Simulation summary

Q: What does PBE+D3(BJ) give for Nb incorporated on the Ta sublattice in WTaS₂Se₂ (No. 156) (1-in-4 replacement)?
A: The lattice parameter along the a axis is 3.289 Å, the c-axis lattice parameter is 12.34 Å, the average distance from the impurity site to the 6 nearest atoms is 2.518 Å and the change in average atomic volume is -0.127 %.

Q: What does PBE give for AlInO₃ (No. 194)?
A: The lattice parameter along the a axis is 3.287 Å and the c-axis lattice parameter is 12.03 Å.

Q: What does rVV10 give for ordered MoSe₀.₇₅Te₁.₂₅ (No. 8)?
A: The lattice parameter along the a axis is 28.48 Å, the b-axis length is 3.507 Å and the c-axis lattice parameter is 6.067 Å.

Q: What does PBEsol give for Cd substituting for Y in YVO4 (I41/amd) (25% Cd)?
A: The lattice parameter along the a axis is 7.118 Å, the c-axis lattice parameter is 6.266 Å, the average distance from the impurity site to the 8 nearest atoms is 2.412 Å and the change in average atomic volume is 0.634 %.

Q: What does PBEsol give for Pb₃S₂Se (No. 164)?
A: The lattice parameter along the a axis is 4.215 Å and the c-axis lattice parameter is 20.66 Å.

Q: What does PBEsol give for Se (C2)?
A: The lattice parameter along the a axis is 6.956 Å, the b-axis length is 4.019 Å, the c-axis lattice parameter is 5.127 Å, the theoretical density is 5.490 g/cc, the mean NN distance is 2.443 Å and the mean Se–neighbor distance (2 nearest neighbors) is 2.443 Å.
In the lab, Se (phase not stated) shows a density of 4.81 g/cm³ (printed as specific gravity).

Task: estimate the LDA result for Au₂PtIr (No. 187).
Answer: lattice parameter along the a axis 2.744 Å, c-axis lattice parameter 9.487 Å, theoretical density 20.96 g/cc, mean NN distance 2.744 Å and min. internuclear distance 2.744 Å

Q: What does PBEsol give for Zr incorporated on the vanadium sublattice in V₂AlAuO₇ (No. 5) (1-in-6 replacement)?
A: The lattice parameter along the a axis is 7.078 Å, the b-axis length is 7.979 Å, the c-axis lattice parameter is 4.960 Å, the average distance from the impurity site to the 4 nearest atoms is 2.000 Å and the change in average atomic volume is 2.536 %.

Q: What does PBEsol give for Y incorporated on the Eu sublattice in fluorite EuF₂ (25% Y-doped)?
A: The lattice parameter along the a axis is 5.713 Å, the average distance from the impurity site to the 8 nearest atoms is 2.272 Å and the change in average atomic volume is -1.958 %.

Q: What does PBEsol give for vanadium incorporated on the Ti sublattice in NiTiSi₂ (No. 123) (1-in-8 replacement)?
A: The lattice parameter along the a axis is 3.768 Å, the c-axis lattice parameter is 3.475 Å, the average distance from the impurity site to the 12 nearest atoms is 2.573 Å and the change in average atomic volume is -0.799 %.

Task: estimate the PBE result for GaCoMn₂N (No. 123).
Answer: lattice parameter along the a axis 3.752 Å, c-axis lattice parameter 3.824 Å, theoretical density 7.790 g/cc, mean NN distance 2.039 Å and mean Mn–neighbor distance (2 nearest neighbors) 1.876 Å

Task: estimate the PBEsol result for I incorporated on the Se sublattice in YSe (No. 139) (-2.4% biaxial strain in the (001) plane, 1/16 doping).
Answer: lattice parameter along the a axis 3.928 Å, c-axis lattice parameter 5.748 Å, average distance from the impurity site to the 6 nearest atoms 2.963 Å and change in average atomic volume 0.514 %

Task: estimate the PBE+D3(BJ) result for PbSnO2 (P4/nmm) (under +1.6% of biaxial strain in the (001) plane).
Answer: lattice parameter along the a axis 3.994 Å and c-axis lattice parameter 9.661 Å

Task: estimate the PBE result for Bi incorporated on the Ge sublattice in ordered Ge₀.₂Si₀.₈ (No. 74) (1-in-6 replacement).
Answer: lattice parameter along the a axis 3.926 Å, b-axis length 3.925 Å, c-axis lattice parameter 27.80 Å, average distance from the impurity site to the 4 nearest atoms 2.669 Å and change in average atomic volume 1.989 %

Task: estimate the PBEsol result for O substituting for N (next to 2 Mo and 4 W) in WMoN2 (Pmm2) (1 in 16).
Answer: lattice parameter along the a axis 2.840 Å, b-axis length 2.872 Å, c-axis lattice parameter 4.944 Å, average distance from the impurity site to the 6 nearest atoms 2.265 Å and change in average atomic volume 0.613 %

Task: estimate the PBEsol result for Mn incorporated on the Zn sublattice (site 3 of 3) in ordered Mg₀.₄Zn₀.₆O (No. 160) (16.7% Mn-doped).
Answer: lattice parameter along the a axis 3.240 Å, c-axis lattice parameter 39.57 Å, average distance from the impurity site to the 4 nearest atoms 2.012 Å and change in average atomic volume 1.040 %

Task: estimate the PBEsol result for ordered NiP₀.₅As₀.₅ (No. 12).
Answer: lattice parameter along the a axis 11.48 Å, b-axis length 3.490 Å, c-axis lattice parameter 6.058 Å, theoretical density 7.139 g/cc, mean NN distance 2.290 Å and β (conventional cell) 121.1 deg

Task: estimate the PBE result for wurtzite GeC.
Answer: lattice parameter along the a axis 3.248 Å and c-axis lattice parameter 5.344 Å

Task: estimate the PBEsol result for S substituting for Se in Ca4Te3Se (Pm-3m) (1 in 4).
Answer: lattice parameter along the a axis 6.195 Å, average distance from the impurity site to the 6 nearest atoms 3.031 Å and change in average atomic volume -0.534 %

Task: estimate the PBE+D3(BJ) result for Ge₂P₂Te (No. 164).
Answer: lattice parameter along the a axis 3.600 Å, c-axis lattice parameter 10.02 Å, theoretical density 4.944 g/cc, mean NN distance 2.438 Å and mean interlayer d-spacing 10.02 Å

Q: What does PBE give for ordered YSc₀.₅In₀.₅N₂ (No. 8)?
A: The lattice parameter along the a axis is 11.15 Å, the b-axis length is 3.380 Å, the c-axis lattice parameter is 5.839 Å, the theoretical density is 6.020 g/cc, the mean NN distance is 2.321 Å and the β (conventional cell) is 99.24 deg.

Task: estimate the PBE result for ordered In₀.₅Ga₀.₅P₀.₅Sb₀.₅ (No. 156).
Answer: lattice parameter along the a axis 4.295 Å and c-axis lattice parameter 21.21 Å

Q: What does PBEsol give for Ni incorporated on the Pt sublattice in Hg₄Pt (No. 229) (1-in-5 replacement)?
A: The lattice parameter along the a axis is 6.206 Å, the average distance from the impurity site to the 8 nearest atoms is 2.619 Å and the change in average atomic volume is -1.848 %.

Task: estimate the PBEsol result for V substituting for Ti (site 1 of 3) in ZrTi3O8 (Pm) (1 in 6).
Answer: lattice parameter along the a axis 6.027 Å, b-axis length 3.785 Å, c-axis lattice parameter 9.135 Å, average distance from the impurity site to the 5 nearest atoms 1.860 Å and change in average atomic volume -0.950 %